Simulation summary

| Formula | Space group | Functional | Elastic constant C44 [GPa] |
|---|---|---|---|
| Li$_{4}$Ag$_{2}$InBi | R3m | MACE-MPA-0 (machine-learned potential) | 11.87 |
| YAlN$_{2}$ | P4/mmm | PET-OMat-S+D3(BJ) (machine-learned potential) | 146.7 |